Relaxed structures from a DFT study of As on Si's site at the perfect screw dislocation in Si (Fd-3m)

They can include metastable forms and reference structures, such as a clean host or a free molecule. Learned potentials proposed many of the starting structures, and made any amorphous part.

The defect in the dipole's cell (AsSi575, charge +1), relaxed in r2SCAN:
576
Lattice="20.3435 -18.8596 1.9249 19.8426 18.8596 -1.9245 0 0 15.3992" pbc="T T T"
Si 28.889 9.815 -0.956
Si 13.285 8.965 -0.688
Si 26.655 9.074 -0.732
Si 13.281 6.61 -0.625
Si 15.505 9.772 -0.55
Si 24.411 13.009 -0.574
Si 17.763 5.877 -0.459
Si 24.437 5.928 -0.53
Si 19.973 9.04 -0.491
Si 22.195 9.845 -0.534
Si 15.504 12.13 -0.518
Si 22.188 12.204 -0.483
Si 19.982 6.684 -0.448
Si 17.722 12.933 -0.443
Si 17.792 3.523 -0.319
Si 17.701 15.288 -0.312
Si 19.912 16.104 -0.291
Si 13.57 -0.451 0.049
Si 15.735 0.365 -0.029
Si 39.061 0.383 0.009
Si 19.85 18.456 -0.045
Si 5.597 0.439 0.08
Si 28.784 0.531 0.287
Si 24.644 -3.502 0.396
Si 13.502 -2.81 0.359
Si 5.489 2.783 0.359
Si 34.524 3.467 0.389
Si 26.867 -2.696 0.54
Si 32.304 2.646 0.511
Si 11.318 -3.701 0.643
Si 7.721 3.507 0.608
Si 11.304 -6.02 0.718
Si 7.714 5.882 0.705
Si 29.146 -6.67 0.84
Si 30.012 6.67 0.847
Si 30.019 9.028 0.921
Si 9.053 -6.686 1.044
Si 9.927 9.016 0.972
Si 9.928 6.653 1.051
Si 31.361 -5.901 1.187
Si 27.75 3.685 1.246
Si 27.761 6.004 1.172
Si 12.163 9.761 1.193
Si 25.545 9.85 1.241
Si 31.352 -3.527 1.282
Si 14.41 5.845 1.347
Si 25.544 12.214 1.302
Si 6.763 -2.665 1.378
Si 12.205 2.678 1.35
Si 16.633 6.646 1.441
Si 23.323 6.708 1.406
Si 16.626 9.002 1.391
Si 23.317 9.065 1.374
Si 18.847 9.807 1.434
Si 14.381 12.912 1.395
Si 4.544 -3.487 1.5
Si 33.584 -2.804 1.532
Si 25.565 2.795 1.53
Si 14.426 3.487 1.493
Si 21.104 5.904 1.483
Si 18.838 12.162 1.477
Si 21.056 12.968 1.466
Si 10.286 -0.549 1.602
Si 18.916 2.737 1.639
Si 21.127 3.548 1.617
Si 21.028 15.322 1.606
Si 33.472 -0.46 1.81
Si 25.5 0.436 1.841
Si 23.335 -0.379 1.918
Si 2.196 0.417 1.904
Si 12.404 0.354 1.883
Si 18.989 0.387 1.905
Si 35.697 0.357 1.91
Si 16.782 -0.429 1.954
Si 6.677 -0.34 2.027
Si 19.155 -16.124 2.182
Si 21.366 -15.311 2.196
Si 21.28 -3.532 2.209
Si 16.83 -2.782 2.187
Si 19.092 -6.678 2.333
Si 14.618 -3.586 2.29
Si 23.492 -2.721 2.257
Si 35.653 2.7 2.265
Si 4.363 3.572 2.284
Si 21.359 -12.951 2.351
Si 16.874 -12.228 2.381
Si 23.577 -12.155 2.408
Si 16.857 -9.871 2.418
Si 19.067 -9.031 2.434
Si 14.627 -5.94 2.421
Si 21.312 -5.886 2.357
Si 14.649 -13.03 2.464
Si 23.572 -9.8 2.457
Si 25.793 -6.625 2.517
Si 10.153 -2.773 2.511
Si 12.41 -9.089 2.623
Si 25.792 -8.979 2.576
Si 12.413 -6.741 2.63
Si 28.04 -3.495 2.585
Si 31.152 3.479 2.556
Si 28.031 -5.862 2.704
Si 8.815 2.867 2.655
Si 31.148 5.844 2.695
Si 28.803 0.56 2.808
Si 8.711 0.561 2.931
Si 28.891 9.829 2.901
Si 7.933 -5.867 3.036
Si 11.061 5.85 3.044
Si 32.509 -6.748 3.11
Si 28.905 2.866 3.085
Si 26.661 9.073 3.145
Si 7.946 -3.498 3.154
Si 30.249 -2.772 3.228
Si 11.062 3.483 3.183
Si 13.285 6.635 3.232
Si 26.66 6.716 3.158
Si 13.278 8.998 3.168
Si 24.438 5.933 3.329
Si 15.505 9.781 3.3
Si 22.192 9.838 3.314
Si 15.497 12.137 3.332
Si 24.408 13 3.265
Si 34.712 -3.592 3.449
Si 17.757 5.87 3.388
Si 19.977 6.677 3.398
Si 19.97 9.034 3.356
Si 22.186 12.196 3.364
Si 17.716 12.94 3.409
Si 3.393 -2.717 3.482
Si 15.565 2.699 3.475
Si 17.781 3.513 3.526
Si 24.455 3.578 3.455
Si 17.692 15.296 3.542
Si 36.924 -2.787 3.553
Si 22.245 2.769 3.563
Si 19.904 16.107 3.564
Si 26.769 -0.339 3.713
Si 3.241 -0.376 3.82
Si 36.873 -0.434 3.783
Si 15.606 0.356 3.829
Si 22.292 0.418 3.832
Si 39.08 0.382 3.834
Si 19.831 18.457 3.83
Si 13.38 -0.458 3.93
Si 20.102 -0.4 3.859
Si 5.407 0.435 3.898
Si 32.497 0.354 3.857
Si 22.495 -16.091 4.1
Si 18.028 -15.35 4.14
Si 17.953 -3.568 4.124
Si 20.163 -2.752 4.106
Si 30.378 -0.549 4.138
Si 24.638 -3.483 4.244
Si 13.489 -2.802 4.209
Si 5.475 2.794 4.21
Si 18.002 -12.995 4.282
Si 24.693 -12.935 4.34
Si 20.221 -12.187 4.276
Si 20.235 -9.832 4.321
Si 15.751 -6.725 4.331
Si 22.443 -6.653 4.304
Si 17.969 -5.925 4.262
Si 34.516 3.484 4.252
Si 13.535 -12.244 4.436
Si 15.756 -9.08 4.369
Si 22.449 -9.01 4.358
Si 24.666 -5.846 4.397
Si 26.858 -2.664 4.363
Si 32.295 2.678 4.391
Si 26.915 -12.15 4.507
Si 13.536 -9.891 4.499
Si 26.912 -9.796 4.521
Si 11.257 -3.526 4.458
Si 7.659 3.684 4.495
Si 11.264 -5.9 4.555
Si 7.673 6.003 4.57
Si 29.149 -6.685 4.695
Si 30.017 6.651 4.688
Si 29.142 -9.042 4.766
Si 9.93 9.025 4.824
Si 30.019 9.014 4.764
Si 9.049 -6.668 4.902
Si 9.924 6.667 4.896
Si 31.401 -6.022 5.021
Si 27.802 5.884 5.035
Si 31.412 -3.703 5.095
Si 27.811 3.51 5.132
Si 12.159 9.777 5.07
Si 25.531 9.873 5.089
Si 6.772 -2.697 5.199
Si 12.215 2.649 5.228
Si 14.41 5.832 5.195
Si 16.626 9 5.239
Si 23.312 9.067 5.225
Si 25.53 12.227 5.155
Si 4.55 -3.502 5.337
Si 14.434 3.469 5.347
Si 21.096 5.908 5.332
Si 16.632 6.641 5.291
Si 23.314 6.71 5.257
Si 18.849 9.806 5.282
Si 18.842 12.163 5.322
Si 14.383 12.913 5.254
Si 21.063 12.971 5.313
Si 33.597 -2.813 5.38
Si 25.579 2.787 5.381
Si 8.691 0.531 5.452
Si 18.907 2.737 5.484
Si 21.118 3.553 5.463
Si 21.039 15.328 5.45
Si 33.662 -0.455 5.69
Si 6.572 -0.373 5.732
Si 18.968 0.386 5.73
Si 25.69 0.443 5.659
Si 16.779 -0.435 5.757
Si 23.465 -0.371 5.76
Si 2.195 0.413 5.805
Si 35.827 0.358 5.768
Si 12.301 0.324 5.877
Si 19.165 -16.128 6.026
Si 21.376 -15.317 6.047
Si 16.824 -2.786 6.026
Si 14.614 -3.593 6.134
Si 21.291 -3.527 6.064
Si 23.507 -2.713 6.115
Si 35.673 2.699 6.106
Si 4.359 3.572 6.14
Si 21.357 -12.962 6.185
Si 16.878 -12.214 6.228
Si 19.093 -9.047 6.237
Si 19.095 -6.692 6.194
Si 21.314 -5.883 6.204
Si 14.657 -13.019 6.325
Si 23.575 -12.156 6.259
Si 16.875 -9.858 6.277
Si 23.571 -9.801 6.294
Si 14.628 -5.948 6.261
Si 12.407 -9.089 6.444
Si 25.796 -9.013 6.423
Si 12.406 -6.733 6.431
Si 25.789 -6.652 6.36
Si 28.01 -3.5 6.407
Si 8.823 2.754 6.361
Si 31.122 3.481 6.435
Si 28.014 -5.866 6.547
Si 10.163 -2.883 6.504
Si 31.132 5.849 6.554
Si 30.359 -0.579 6.658
Si 28.891 9.814 6.744
Si 10.267 -0.578 6.781
Si 7.917 -5.862 6.894
Si 30.258 -2.885 6.935
Si 11.043 5.846 6.887
Si 32.503 -6.728 7.008
Si 7.916 -3.497 7.033
Si 11.031 3.478 7.005
Si 26.652 6.726 6.959
Si 13.284 8.965 7.012
Si 26.656 9.074 6.967
Si 28.914 2.756 7.078
Si 13.28 6.61 7.075
Si 15.504 9.772 7.149
Si 24.411 13.009 7.126
Si 17.763 5.877 7.24
Si 24.437 5.928 7.17
Si 19.973 9.04 7.209
Si 22.194 9.845 7.166
Si 15.504 12.13 7.182
Si 22.188 12.204 7.217
Si 34.708 -3.593 7.305
Si 3.413 -2.72 7.324
Si 15.582 2.705 7.333
Si 24.45 3.573 7.299
Si 19.981 6.684 7.251
Si 17.722 12.933 7.257
Si 36.918 -2.785 7.414
Si 22.238 2.768 7.403
Si 17.792 3.523 7.38
Si 17.701 15.288 7.388
Si 19.912 16.104 7.409
Si 32.393 0.321 7.562
Si 22.289 0.415 7.634
Si 13.57 -0.452 7.748
Si 3.372 -0.377 7.679
Si 20.082 -0.401 7.684
Si 26.665 -0.37 7.706
Si 36.871 -0.435 7.682
Si 15.735 0.363 7.671
Si 39.061 0.384 7.708
Si 19.851 18.456 7.654
Si 5.596 0.44 7.78
Si 22.491 -16.093 7.96
Si 18.039 -15.342 7.983
Si 17.944 -3.563 7.972
Si 20.154 -2.751 7.95
Si 28.785 0.533 7.987
Si 18.012 -12.988 8.123
Si 20.229 -12.181 8.113
Si 22.441 -6.661 8.149
Si 17.963 -5.919 8.106
Si 24.647 -3.502 8.096
Si 13.503 -2.811 8.059
Si 5.488 2.784 8.057
Si 34.523 3.467 8.087
Si 24.693 -12.932 8.195
Si 20.227 -9.826 8.155
Si 15.748 -9.08 8.215
Si 22.445 -9.017 8.198
Si 15.745 -6.724 8.183
Si 24.663 -5.86 8.242
Si 26.868 -2.694 8.24
Si 32.305 2.646 8.211
Si 13.521 -12.231 8.288
Si 13.522 -9.867 8.348
Si 11.319 -3.702 8.343
Si 7.719 3.508 8.307
Si 26.907 -12.129 8.405
Si 26.911 -9.779 8.398
Si 11.306 -6.021 8.418
Si 7.713 5.883 8.403
Si 29.146 -6.67 8.54
Si 30.013 6.67 8.546
Si 29.146 -9.034 8.619
Si 30.022 9.028 8.622
Si 9.054 -6.686 8.743
Si 9.925 9.016 8.672
Si 9.927 6.653 8.751
Si 31.361 -5.901 8.886
Si 27.75 3.686 8.946
Si 27.762 6.005 8.871
Si 12.161 9.761 8.893
Si 25.546 9.85 8.94
Si 31.352 -3.527 8.982
Si 12.205 2.678 9.05
Si 14.41 5.845 9.047
Si 25.544 12.214 9.001
Si 6.763 -2.665 9.078
Si 16.633 6.646 9.14
Si 23.323 6.708 9.106
Si 16.625 9.002 9.091
Si 23.318 9.065 9.074
Si 18.846 9.807 9.133
Si 14.381 12.912 9.095
Si 4.544 -3.487 9.2
Si 33.584 -2.804 9.231
Si 25.565 2.796 9.23
Si 14.426 3.487 9.192
Si 21.104 5.904 9.183
Si 18.838 12.162 9.176
Si 21.056 12.968 9.166
Si 10.286 -0.55 9.302
Si 18.916 2.737 9.339
Si 21.127 3.548 9.316
Si 21.028 15.322 9.305
Si 33.472 -0.459 9.509
Si 25.5 0.437 9.54
Si 23.336 -0.379 9.617
Si 2.197 0.415 9.606
Si 12.405 0.354 9.582
Si 18.989 0.387 9.604
Si 35.697 0.357 9.609
Si 16.783 -0.431 9.655
Si 6.677 -0.34 9.726
Si 19.157 -16.124 9.878
Si 21.368 -15.309 9.899
Si 21.28 -3.537 9.908
Si 16.831 -2.785 9.885
Si 21.352 -12.954 10.027
Si 19.09 -6.698 10.036
Si 21.307 -5.89 10.046
Si 14.619 -3.588 9.989
Si 23.49 -2.721 9.955
Si 35.653 2.7 9.963
Si 4.363 3.572 9.983
Si 16.876 -12.222 10.069
Si 23.568 -12.149 10.106
Si 16.873 -9.865 10.12
Si 23.571 -9.792 10.135
Si 19.091 -9.053 10.076
Si 14.629 -5.942 10.118
Si 14.654 -13.029 10.162
Si 25.793 -6.626 10.213
Si 10.153 -2.773 10.21
Si 12.414 -9.09 10.322
Si 25.788 -8.981 10.277
Si 12.415 -6.742 10.329
Si 28.041 -3.494 10.284
Si 31.153 3.48 10.255
Si 28.03 -5.862 10.403
Si 8.815 2.867 10.354
Si 31.149 5.845 10.395
Si 28.803 0.561 10.508
Si 8.711 0.561 10.63
Si 28.892 9.829 10.6
Si 7.934 -5.867 10.735
Si 11.061 5.849 10.743
Si 32.509 -6.748 10.81
Si 28.905 2.866 10.785
Si 26.661 9.074 10.845
Si 7.946 -3.498 10.854
Si 30.249 -2.771 10.928
Si 11.062 3.483 10.883
Si 13.285 6.635 10.931
Si 26.661 6.716 10.857
Si 13.278 8.998 10.868
Si 24.438 5.933 11.029
Si 15.504 9.781 11
Si 22.192 9.838 11.013
Si 15.497 12.137 11.032
Si 24.408 12.999 10.965
Si 34.712 -3.592 11.149
Si 17.757 5.87 11.088
Si 19.977 6.677 11.097
Si 19.97 9.034 11.056
Si 22.186 12.196 11.064
Si 17.716 12.941 11.109
Si 3.394 -2.719 11.182
Si 15.565 2.699 11.174
Si 17.781 3.513 11.225
Si 24.455 3.578 11.154
Si 17.692 15.297 11.241
Si 36.924 -2.787 11.252
Si 22.245 2.769 11.263
Si 19.904 16.107 11.264
Si 26.769 -0.339 11.412
Si 3.242 -0.379 11.52
Si 36.873 -0.433 11.483
Si 15.606 0.356 11.528
Si 22.292 0.418 11.531
Si 39.081 0.382 11.533
Si 19.831 18.457 11.529
Si 13.38 -0.458 11.63
Si 20.102 -0.4 11.558
Si 5.407 0.434 11.598
Si 32.498 0.354 11.556
Si 22.496 -16.094 11.798
Si 18.028 -15.351 11.835
Si 17.953 -3.567 11.827
Si 20.163 -2.752 11.802
Si 30.379 -0.549 11.837
Si 24.638 -3.483 11.941
Si 13.488 -2.802 11.907
Si 5.476 2.793 11.908
Si 34.516 3.483 11.949
Si 18.002 -12.995 11.97
Si 24.693 -12.935 12.03
Si 20.222 -12.188 11.958
Si 20.235 -9.833 11.993
Si 22.448 -9.01 12.041
Si 15.752 -6.724 12.032
Si 22.443 -6.653 11.993
Si 17.969 -5.925 11.951
Si 13.536 -12.244 12.132
Si 15.757 -9.08 12.058
Si 24.665 -5.846 12.093
Si 26.858 -2.664 12.061
Si 32.294 2.678 12.09
Si 26.914 -12.151 12.206
Si 13.538 -9.891 12.202
Si 26.91 -9.796 12.219
Si 11.257 -3.526 12.157
Si 7.66 3.684 12.194
Si 11.264 -5.9 12.253
Si 7.674 6.003 12.268
Si 29.148 -6.685 12.393
Si 30.017 6.651 12.387
Si 29.14 -9.043 12.468
Si 9.931 9.025 12.523
Si 30.017 9.014 12.464
Si 9.049 -6.668 12.602
Si 9.925 6.667 12.596
Si 31.401 -6.021 12.72
Si 27.802 5.884 12.735
Si 31.412 -3.702 12.795
Si 27.811 3.51 12.831
Si 12.16 9.777 12.77
Si 25.53 9.873 12.788
Si 6.772 -2.697 12.898
Si 12.215 2.649 12.927
Si 14.41 5.832 12.894
Si 16.627 9 12.939
Si 23.312 9.067 12.925
Si 25.53 12.226 12.854
Si 4.551 -3.503 13.037
Si 14.434 3.47 13.046
Si 21.096 5.908 13.032
Si 16.632 6.641 12.99
Si 23.314 6.71 12.957
Si 18.849 9.806 12.981
Si 18.842 12.163 13.022
Si 14.383 12.913 12.954
Si 21.063 12.972 13.012
Si 33.598 -2.812 13.079
Si 25.579 2.787 13.081
Si 8.691 0.531 13.151
Si 18.907 2.738 13.184
Si 21.118 3.553 13.163
Si 21.039 15.328 13.15
Si 33.663 -0.453 13.39
Si 6.573 -0.373 13.432
Si 18.968 0.386 13.43
Si 25.69 0.443 13.358
Si 16.779 -0.432 13.457
Si 23.464 -0.371 13.459
Si 2.196 0.412 13.504
Si 35.829 0.36 13.467
Si 12.301 0.324 13.576
Si 19.164 -16.127 13.721
Si 21.376 -15.321 13.748
Si 16.822 -2.783 13.724
Si 14.612 -3.591 13.834
Si 21.29 -3.522 13.762
Si 23.508 -2.713 13.813
Si 35.673 2.702 13.805
Si 4.361 3.569 13.839
Si 21.364 -12.96 13.863
Si 16.875 -12.22 13.916
Si 19.066 -9.032 13.879
Si 19.095 -6.675 13.896
Si 21.317 -5.879 13.892
Si 14.652 -13.02 14.023
Si 23.582 -12.162 13.957
Si 16.859 -9.866 13.98
Si 23.571 -9.809 13.97
Si 14.626 -5.946 13.958
Si 12.404 -9.089 14.143
Si 25.798 -9.011 14.125
Si 12.404 -6.732 14.131
Si 25.788 -6.65 14.055
Si 28.009 -3.5 14.106
Si 8.824 2.753 14.061
Si 31.121 3.48 14.135
Si 28.014 -5.866 14.246
Si 10.163 -2.883 14.203
Si 31.13 5.849 14.254
Si 30.359 -0.579 14.358
Si 10.268 -0.577 14.48
Si 7.916 -5.862 14.594
Si 30.257 -2.885 14.634
Si 11.044 5.846 14.586
Si 32.503 -6.727 14.708
Si 7.916 -3.497 14.733
Si 11.031 3.478 14.705
Si 26.652 6.726 14.659
Si 28.913 2.756 14.778
Si 34.708 -3.593 15.005
Si 3.413 -2.72 15.024
Si 15.582 2.707 15.033
Si 24.45 3.573 14.999
Si 36.918 -2.784 15.113
Si 22.238 2.768 15.103
Si 32.394 0.321 15.262
Si 22.289 0.415 15.334
Si 3.372 -0.377 15.378
Si 20.082 -0.4 15.384
Si 26.664 -0.372 15.406
Si 36.871 -0.435 15.382
Si 20.154 -2.75 15.65
Si 22.492 -16.093 15.66
Si 18.044 -15.345 15.682
Si 17.942 -3.557 15.671
Si 17.991 -12.986 15.824
Si 20.231 -12.245 15.815
Si 22.433 -6.642 15.847
Si 17.955 -5.914 15.805
Si 24.698 -12.936 15.894
As 20.224 -9.823 15.855
Si 15.74 -9.075 15.915
Si 22.508 -8.997 15.895
Si 15.738 -6.72 15.883
Si 24.668 -5.863 15.942
Si 13.52 -12.232 15.987
Si 13.515 -9.868 16.049
Si 26.911 -12.131 16.105
Si 26.913 -9.781 16.097
Si 29.148 -9.034 16.319
